Relaxed structures from a DFT study of interstitial Na at the Te core of the 30° Shockley partial in CdTe (F-43m)

They can include metastable forms and reference structures, such as a clean host or a free molecule. Learned potentials proposed many of the starting structures, and made any amorphous part.

The defect in the dipole's cell (Cd288NaTe288), relaxed in r2SCAN:
577
Lattice="24.8616 -22.7179 1.0841 23.4425 22.7179 -1.3517 0 0 18.5481" pbc="T T T"
Cd 33.179 11.869 -0.666
Te 30.519 10.887 -0.551
Cd 17.095 11.766 -0.553
Te 17.123 14.624 -0.551
Te 19.814 7.054 -0.489
Te 27.888 7.086 -0.455
Cd 30.544 8.06 -0.528
Te 22.479 10.844 -0.488
Cd 25.155 11.802 -0.488
Te 25.175 14.643 -0.464
Cd 19.815 15.557 -0.474
Cd 27.851 15.614 -0.505
Cd 27.961 4.254 -0.359
Cd 22.492 8 -0.449
Te 19.878 18.407 -0.392
Te 27.902 18.454 -0.42
Cd 22.571 19.371 -0.373
Te 30.877 -0.509 -0.131
Cd 17.43 0.365 -0.072
Cd 25.521 0.466 -0.138
Cd 33.489 0.515 -0.128
Te 20.358 -4.252 0.129
Cd 23.02 -3.314 0.06
Cd 31.102 -3.349 0.107
Te 36.619 -4.211 0.205
Te 17.766 -8.032 0.349
Cd 36.6 -7.093 0.323
Cd 15.054 -3.241 0.335
Cd 12.415 -7.086 0.614
Cd 39.328 -3.383 0.606
Te 9.735 -8.03 0.731
Te 12.407 -4.28 0.693
Cd 7.133 -3.266 0.851
Te 39.589 -0.504 0.903
Te 47.587 -0.501 0.854
Cd 44.938 0.469 0.913
Te 7.299 -0.42 0.984
Cd 4.633 0.502 1.087
Na 10.558 1.424 1.073
Te 4.872 3.335 1.319
Cd 7.577 4.26 1.328
Cd 39.953 4.379 1.323
Te 7.657 7.101 1.441
Te 39.928 7.182 1.407
Cd 37.233 0.76 1.58
Te 13.134 3.187 1.602
Te 37.252 3.517 1.64
Cd 10.361 8.003 1.568
Cd 34.537 8.132 1.628
Te 34.532 10.944 1.643
Cd 13.072 11.793 1.643
Te 15.761 7.032 1.737
Cd 15.845 4.18 1.782
Te 31.901 7.117 1.787
Cd 18.448 7.976 1.822
Te 18.443 10.83 1.773
Te 26.504 10.863 1.828
Cd 21.126 11.773 1.827
Cd 29.173 11.829 1.772
Te 21.153 14.622 1.845
Te 29.179 14.662 1.806
Te 21.268 3.296 1.935
Cd 31.939 4.295 1.87
Te 23.86 7.075 1.876
Cd 26.529 8.027 1.861
Cd 23.835 15.578 1.857
Te 23.893 18.422 1.94
Cd 26.574 19.396 1.906
Te 29.312 3.293 1.967
Cd 23.937 4.237 1.969
Cd 13.757 0.27 2.148
Te 18.864 -0.491 2.242
Te 26.875 -0.493 2.189
Te 34.869 -0.504 2.202
Cd 21.509 0.469 2.171
Cd 29.524 0.467 2.173
Cd 24.397 -18.444 2.441
Te 24.383 -4.258 2.382
Te 32.493 -4.267 2.44
Cd 27.053 -3.327 2.372
Te 21.715 -19.42 2.513
Te 24.47 -15.609 2.527
Cd 27.152 -14.653 2.499
Te 27.176 -11.814 2.523
Cd 29.862 -10.886 2.538
Te 21.784 -8.029 2.542
Te 29.851 -8.039 2.493
Cd 24.457 -7.092 2.484
Cd 32.538 -7.126 2.549
Cd 35.185 -3.372 2.488
Cd 19.015 -3.316 2.455
Cd 19.174 -14.616 2.622
Te 35.244 -11.858 2.622
Cd 21.823 -10.856 2.568
Te 16.369 -4.28 2.625
Te 19.146 -11.798 2.666
Te 37.946 -8.055 2.656
Cd 16.421 -7.096 2.675
Cd 13.773 -10.852 2.848
Cd 40.643 -7.155 2.849
Te 13.753 -8.038 2.915
Te 40.697 -4.289 2.923
Cd 43.409 -3.368 3.013
Cd 11.118 -3.312 3.035
Cd 8.407 -7.084 3.059
Te 8.432 -4.255 3.149
Te 43.591 -0.518 3.22
Cd 40.978 0.514 3.227
Te 3.276 -0.477 3.384
Te 11.203 -0.493 3.414
Cd 0.621 0.48 3.442
Cd 8.512 0.439 3.45
Te 8.959 3.295 3.64
Te 41.185 3.319 3.625
Cd 38.589 8.119 3.739
Cd 11.735 4.202 3.864
Te 11.699 7.052 3.896
Te 35.902 7.217 3.937
Cd 35.857 4.42 3.971
Te 14.408 10.827 3.974
Cd 33.179 11.869 3.97
Cd 14.403 7.96 4.055
Cd 30.544 8.06 4.107
Te 22.477 10.846 4.15
Te 30.52 10.887 4.085
Cd 17.094 11.765 4.088
Cd 25.154 11.796 4.149
Te 17.123 14.623 4.087
Cd 27.841 15.596 4.133
Te 17.22 3.279 4.154
Te 33.287 3.321 4.196
Cd 19.898 4.226 4.245
Te 19.818 7.068 4.154
Te 27.888 7.086 4.18
Cd 22.498 8.004 4.191
Te 25.166 14.635 4.174
Cd 19.815 15.556 4.165
Te 19.877 18.407 4.246
Te 27.877 18.431 4.217
Te 25.306 3.296 4.298
Cd 27.96 4.255 4.277
Cd 22.569 19.372 4.266
Te 22.872 -0.483 4.498
Te 30.876 -0.508 4.506
Cd 25.524 0.467 4.494
Cd 33.489 0.515 4.509
Te 14.945 -0.508 4.622
Cd 17.584 0.477 4.583
Cd 28.403 -18.437 4.73
Te 28.421 -4.265 4.702
Cd 23.029 -3.313 4.696
Cd 31.1 -3.347 4.743
Te 25.714 -19.405 4.753
Cd 20.426 -18.434 4.839
Te 28.488 -15.598 4.814
Cd 31.183 -14.67 4.846
Cd 25.831 -10.872 4.841
Te 25.807 -8.034 4.805
Cd 28.486 -7.108 4.805
Te 20.372 -4.263 4.77
Te 36.618 -4.213 4.841
Te 20.469 -15.606 4.932
Cd 23.149 -14.648 4.851
Te 23.153 -11.815 4.884
Te 31.214 -11.822 4.859
Cd 33.911 -10.911 4.943
Te 33.914 -8.046 4.876
Cd 20.436 -7.09 4.865
Cd 17.803 -10.86 4.993
Te 17.771 -8.042 4.985
Cd 36.598 -7.095 4.959
Cd 15.039 -3.32 4.956
Te 15.123 -11.786 5.154
Cd 39.327 -3.384 5.242
Cd 12.419 -7.096 5.253
Te 9.736 -8.03 5.369
Te 12.397 -4.284 5.351
Cd 7.121 -3.352 5.497
Te 39.587 -0.504 5.538
Te 47.586 -0.5 5.485
Cd 44.937 0.468 5.547
Te 7.183 -0.509 5.699
Cd 4.555 0.511 5.728
Cd 12.547 0.352 5.932
Te 4.887 3.332 5.953
Cd 7.611 4.246 5.992
Cd 39.953 4.379 5.959
Te 39.929 7.182 6.044
Te 7.664 7.093 6.076
Cd 37.232 0.761 6.215
Te 13.044 3.201 6.186
Cd 10.379 7.969 6.241
Te 37.252 3.517 6.277
Cd 34.537 8.13 6.264
Te 34.533 10.941 6.279
Cd 13.065 11.795 6.28
Te 15.744 6.977 6.378
Te 31.9 7.117 6.423
Te 18.435 10.814 6.411
Cd 29.172 11.823 6.41
Te 29.175 14.652 6.444
Cd 15.768 4.091 6.454
Cd 31.938 4.294 6.507
Te 23.865 7.077 6.513
Cd 18.418 7.955 6.464
Cd 26.533 8.026 6.499
Te 26.503 10.861 6.466
Cd 21.117 11.764 6.467
Te 21.148 14.614 6.483
Cd 23.829 15.574 6.497
Cd 26.569 19.393 6.548
Te 21.279 3.297 6.579
Te 29.311 3.292 6.603
Cd 23.945 4.24 6.609
Te 23.887 18.417 6.578
Te 26.873 -0.492 6.826
Te 34.869 -0.504 6.839
Cd 21.542 0.47 6.813
Cd 29.522 0.466 6.81
Te 18.904 -0.484 6.899
Te 24.383 -4.257 7.022
Cd 27.053 -3.326 7.011
Te 21.713 -19.421 7.149
Cd 24.395 -18.444 7.076
Cd 27.152 -14.654 7.135
Te 29.85 -8.038 7.129
Cd 24.456 -7.091 7.122
Te 32.493 -4.265 7.075
Cd 35.185 -3.373 7.125
Cd 19.005 -3.315 7.075
Te 24.469 -15.608 7.162
Te 27.175 -11.815 7.158
Cd 21.823 -10.856 7.207
Cd 29.861 -10.885 7.173
Te 21.783 -8.028 7.185
Cd 32.536 -7.123 7.181
Cd 19.174 -14.616 7.26
Te 35.247 -11.88 7.268
Te 19.146 -11.798 7.306
Te 37.943 -8.055 7.293
Cd 16.427 -7.094 7.307
Te 16.369 -4.286 7.269
Cd 13.772 -10.852 7.485
Cd 40.641 -7.155 7.486
Te 13.759 -8.04 7.554
Te 40.694 -4.29 7.56
Cd 43.406 -3.368 7.649
Cd 8.406 -7.102 7.706
Cd 11.086 -3.234 7.672
Te 8.433 -4.284 7.8
Te 43.587 -0.517 7.854
Cd 40.975 0.514 7.862
Te 3.247 -0.481 8.038
Cd 8.647 0.436 7.951
Cd 0.599 0.482 8.086
Te 11.225 -0.504 8.191
Te 8.938 3.285 8.305
Te 41.184 3.318 8.262
Cd 38.589 8.119 8.376
Cd 11.705 4.058 8.532
Te 11.712 6.961 8.549
Cd 35.856 4.42 8.609
Te 35.902 7.217 8.574
Te 14.403 10.819 8.606
Cd 33.181 11.858 8.61
Cd 14.386 7.951 8.675
Cd 30.544 8.057 8.746
Te 30.52 10.883 8.724
Cd 17.088 11.76 8.722
Te 17.119 14.619 8.723
Te 17.21 3.227 8.793
Te 33.287 3.321 8.833
Te 19.817 7.056 8.785
Te 27.888 7.085 8.819
Cd 22.493 7.999 8.825
Te 22.478 10.843 8.786
Cd 25.154 11.797 8.785
Te 25.17 14.637 8.81
Cd 19.81 15.554 8.8
Cd 27.845 15.604 8.768
Te 25.309 3.295 8.938
Cd 19.865 4.207 8.874
Cd 27.962 4.254 8.915
Te 19.871 18.405 8.882
Te 27.891 18.44 8.854
Cd 22.562 19.37 8.901
Te 14.875 -0.561 8.961
Te 22.878 -0.483 9.149
Te 30.875 -0.509 9.143
Cd 25.53 0.467 9.138
Cd 33.488 0.515 9.146
Cd 17.459 0.374 9.216
Te 28.422 -4.267 9.339
Cd 23.022 -3.314 9.335
Te 25.712 -19.404 9.387
Cd 28.407 -18.443 9.361
Te 28.486 -15.602 9.448
Te 25.808 -8.035 9.443
Cd 28.488 -7.11 9.443
Te 20.362 -4.254 9.404
Cd 31.101 -3.348 9.381
Cd 20.425 -18.434 9.476
Cd 31.181 -14.672 9.475
Cd 23.151 -14.649 9.488
Te 23.154 -11.816 9.521
Te 31.213 -11.822 9.492
Cd 25.833 -10.873 9.479
Te 33.912 -8.038 9.51
Cd 20.432 -7.079 9.504
Te 36.619 -4.212 9.479
Te 20.471 -15.606 9.57
Cd 17.803 -10.857 9.633
Cd 33.907 -10.898 9.568
Te 17.769 -8.039 9.625
Cd 36.599 -7.094 9.597
Cd 15.05 -3.254 9.62
Te 15.123 -11.787 9.791
Cd 12.419 -7.086 9.89
Cd 39.328 -3.383 9.88
Te 9.743 -8.044 10.01
Te 12.406 -4.287 9.966
Cd 7.127 -3.297 10.123
Te 47.568 -0.502 10.126
Te 7.212 -0.462 10.249
Te 39.59 -0.504 10.177
Cd 44.923 0.471 10.186
Cd 4.58 0.505 10.361
Te 4.872 3.333 10.597
Cd 7.587 4.26 10.603
Cd 39.952 4.379 10.596
Te 7.655 7.107 10.713
Te 39.928 7.182 10.682
Cd 10.368 7.993 10.823
Cd 37.234 0.759 10.854
Te 13.126 3.177 10.882
Te 37.252 3.516 10.915
Cd 34.538 8.128 10.904
Te 34.533 10.939 10.921
Cd 13.07 11.793 10.914
Te 15.767 7.036 11.007
Te 18.444 10.832 11.047
Cd 29.173 11.828 11.046
Cd 15.785 4.175 11.054
Cd 31.939 4.293 11.145
Te 23.862 7.077 11.15
Te 31.901 7.115 11.062
Cd 18.448 7.978 11.094
Cd 26.531 8.027 11.135
Te 26.505 10.863 11.102
Cd 21.126 11.774 11.101
Te 21.151 14.622 11.119
Te 29.18 14.659 11.078
Cd 23.832 15.577 11.13
Te 21.273 3.298 11.209
Te 29.312 3.292 11.242
Cd 23.939 4.238 11.243
Te 23.885 18.42 11.212
Cd 26.566 19.394 11.175
Cd 13.597 0.306 11.251
Cd 21.519 0.472 11.449
Cd 29.525 0.466 11.449
Te 18.88 -0.489 11.528
Te 26.877 -0.493 11.468
Te 34.869 -0.504 11.476
Cd 27.054 -3.327 11.647
Cd 24.397 -18.442 11.711
Te 24.383 -4.258 11.658
Te 32.493 -4.267 11.713
Cd 19.015 -3.313 11.728
Te 21.713 -19.419 11.786
Te 24.471 -15.607 11.801
Cd 27.157 -14.657 11.771
Te 27.177 -11.817 11.796
Cd 21.823 -10.857 11.843
Cd 29.865 -10.891 11.81
Te 21.784 -8.029 11.819
Te 29.851 -8.042 11.767
Cd 24.456 -7.091 11.759
Cd 32.537 -7.126 11.821
Cd 35.184 -3.372 11.762
Cd 19.174 -14.616 11.897
Te 35.245 -11.863 11.893
Te 19.146 -11.798 11.944
Te 37.945 -8.055 11.93
Te 16.375 -4.288 11.904
Cd 16.425 -7.1 11.95
Cd 13.773 -10.858 12.123
Cd 40.643 -7.155 12.123
Te 13.758 -8.046 12.189
Te 40.696 -4.289 12.197
Cd 8.41 -7.09 12.331
Cd 43.408 -3.368 12.288
Cd 11.124 -3.283 12.305
Te 8.445 -4.268 12.417
Te 43.59 -0.517 12.5
Cd 8.587 0.535 12.514
Cd 40.978 0.514 12.504
Te 11.191 -0.475 12.595
Te 3.236 -0.479 12.659
Cd 0.59 0.484 12.718
Te 8.96 3.339 12.923
Te 41.184 3.319 12.899
Cd 38.59 8.119 13.014
Cd 11.726 4.196 13.115
Cd 35.857 4.419 13.247
Te 11.706 7.054 13.161
Te 35.903 7.216 13.213
Te 14.41 10.833 13.247
Cd 33.179 11.87 13.247
Cd 14.405 7.966 13.316
Te 17.222 3.282 13.411
Te 19.822 7.069 13.425
Cd 30.544 8.06 13.382
Te 22.48 10.848 13.423
Te 30.52 10.887 13.36
Cd 17.096 11.768 13.361
Cd 25.156 11.799 13.422
Te 17.125 14.626 13.361
Te 25.168 14.639 13.446
Cd 19.816 15.558 13.44
Cd 27.843 15.603 13.401
Te 33.288 3.321 13.471
Cd 19.894 4.225 13.515
Te 27.888 7.087 13.456
Cd 22.5 8.006 13.464
Te 19.878 18.408 13.521
Te 27.883 18.438 13.483
Cd 22.571 19.372 13.541
Te 25.307 3.296 13.573
Cd 27.96 4.255 13.552
Te 14.918 -0.508 13.76
Te 22.871 -0.482 13.781
Te 30.877 -0.508 13.782
Cd 17.541 0.476 13.845
Cd 25.523 0.467 13.773
Cd 33.49 0.515 13.784
Te 25.708 -19.403 14.027
Cd 28.4 -18.439 14
Te 20.372 -4.262 14.045
Te 28.422 -4.267 13.976
Cd 23.029 -3.312 13.972
Cd 31.1 -3.347 14.017
Cd 20.425 -18.433 14.113
Te 28.489 -15.599 14.089
Cd 31.188 -14.674 14.121
Cd 23.15 -14.648 14.124
Te 31.214 -11.825 14.134
Cd 25.833 -10.873 14.113
Te 25.808 -8.035 14.079
Te 33.914 -8.045 14.148
Cd 20.436 -7.088 14.141
Cd 28.487 -7.11 14.078
Te 36.619 -4.212 14.115
Te 20.47 -15.605 14.207
Te 23.154 -11.815 14.158
Cd 33.91 -10.909 14.208
Cd 36.598 -7.094 14.232
Cd 15.035 -3.287 14.218
Cd 17.803 -10.857 14.271
Te 17.77 -8.039 14.266
Te 15.123 -11.786 14.431
Cd 12.42 -7.099 14.52
Cd 39.327 -3.383 14.517
Te 9.736 -8.03 14.646
Te 12.402 -4.288 14.614
Cd 7.121 -3.317 14.734
Te 7.182 -0.471 14.791
Te 39.589 -0.504 14.815
Te 47.587 -0.5 14.775
Cd 44.938 0.468 14.829
Cd 4.55 0.507 14.983
Cd 12.529 0.355 15.053
Te 4.873 3.331 15.236
Cd 7.583 4.252 15.216
Cd 39.954 4.379 15.234
Te 39.93 7.182 15.319
Te 13.053 3.194 15.44
Te 7.661 7.093 15.363
Cd 37.234 0.761 15.492
Cd 10.373 7.984 15.483
Cd 34.537 8.132 15.54
Te 37.253 3.517 15.553
Te 15.747 6.981 15.644
Te 34.533 10.944 15.556
Cd 13.067 11.798 15.55
Cd 15.776 4.095 15.703
Te 31.9 7.118 15.698
Cd 18.423 7.957 15.733
Te 18.438 10.816 15.684
Te 26.502 10.862 15.74
Cd 21.12 11.766 15.74
Cd 29.171 11.824 15.683
Te 29.169 14.656 15.715
Cd 31.938 4.295 15.782
Te 23.863 7.076 15.788
Cd 26.532 8.026 15.773
Te 21.153 14.617 15.757
Cd 23.834 15.576 15.77
Cd 26.578 19.393 15.817
Te 21.277 3.297 15.85
Te 29.311 3.293 15.878
Cd 23.943 4.239 15.882
Te 23.896 18.421 15.852
Te 26.873 -0.492 16.103
Te 34.87 -0.504 16.114
Cd 21.519 0.468 16.087
Cd 29.522 0.467 16.086
Te 18.876 -0.483 16.163
Cd 24.393 -18.443 16.35
Te 24.383 -4.257 16.297
Te 32.493 -4.265 16.349
Cd 19.002 -3.311 16.347
Cd 27.054 -3.326 16.285
Te 21.712 -19.421 16.423
Te 24.469 -15.608 16.438
Cd 27.152 -14.653 16.406
Te 27.175 -11.814 16.432
Cd 29.862 -10.885 16.446
Te 29.851 -8.039 16.403
Cd 24.457 -7.091 16.396
Cd 35.186 -3.373 16.399
Cd 19.175 -14.615 16.535
Te 35.245 -11.869 16.539
Cd 21.824 -10.856 16.481
Te 21.784 -8.028 16.46
Cd 32.537 -7.124 16.454
Te 16.359 -4.269 16.535
Te 19.147 -11.797 16.582
Te 37.944 -8.051 16.567
Cd 16.421 -7.08 16.581
Cd 13.773 -10.849 16.76
Te 13.756 -8.036 16.828
Cd 40.642 -7.153 16.76
Te 40.696 -4.288 16.834
Cd 43.408 -3.367 16.925
Cd 11.071 -3.31 16.937
Cd 8.395 -7.093 16.972
Te 8.399 -4.268 17.059
Te 43.59 -0.518 17.135
Cd 8.566 0.397 17.052
Cd 40.978 0.514 17.139
Te 3.283 -0.479 17.318
Te 11.174 -0.533 17.306
Cd 0.627 0.478 17.364
Te 41.185 3.319 17.537
Te 8.955 3.289 17.567
Cd 11.747 4.171 17.734
Cd 38.589 8.121 17.65
Te 11.716 7.022 17.818
Te 35.903 7.218 17.848
Cd 35.857 4.421 17.883
Cd 14.412 7.967 17.941
Te 14.408 10.83 17.88
Te 17.207 3.222 18.052
Te 33.287 3.322 18.107
Cd 19.867 4.206 18.145
Te 25.307 3.295 18.212
Te 14.818 -0.535 18.282
Te 22.868 -0.483 18.419
Cd 28.396 -18.434 18.637
Te 28.423 -4.266 18.613
Te 25.71 -19.405 18.662
Te 28.483 -15.596 18.725
Te 25.809 -8.035 18.716
Cd 28.488 -7.109 18.716
Cd 20.426 -18.435 18.751
Te 20.471 -15.607 18.844
Cd 31.176 -14.667 18.756
Cd 23.151 -14.649 18.763
Te 23.155 -11.816 18.795
Te 31.212 -11.819 18.769
Cd 25.833 -10.872 18.752
Cd 33.905 -10.896 18.843
Te 33.912 -8.036 18.785
Cd 20.432 -7.078 18.777
Cd 17.802 -10.851 18.906
Te 15.123 -11.783 19.066
